DFT results

| crystal | system | functional | remark | result |
|---|---|---|---|---|
| solid molybdenum formation via MoI<sub>4</sub>(g) + 4/3 BH<sub>3</sub>(g) → Mo(s) + 4/3 BI<sub>3</sub>(g) + 2 H<sub>2</sub>(g) | - | rev-vdW-DF2 | this method missed its lab check, putting depositions too far uphill | reaction energy (electronic) -1.32 eV; Gibbs free energy change at 200 °C for gaseous reactants and products each at 1 bar -1.79 eV; Gibbs free energy change at 300 °C for gaseous reactants and products each at 1 bar -1.86 eV; Gibbs free energy change at 400 °C for gaseous reactants and products each at 1 bar -1.93 eV |
| amorphous In-Ga-Zn-O (In:Ga:Zn = 5:1:3) | Zn atom (bonded to 4 O; 3.93 Å from the defect) at an O vacancy (charge +2; the missing O was bonded to 2 In, 1 Ga and 1 Zn; nearest metals In at 2.3 Å, In at 2.3 Å, Zn at 2.5 Å, Ga at 2.9 Å and In at 3.3 Å) | r²SCAN | such values missed their lab check; a learned potential made the glass; the structure isn't a minimum in HSE06; includes a lasting rearrangement of the glass | ⁶⁷Zn quadrupole coupling constant (C_Q) 25.0 MHz; asymmetry parameter η of the electric field gradient tensor 0.66 |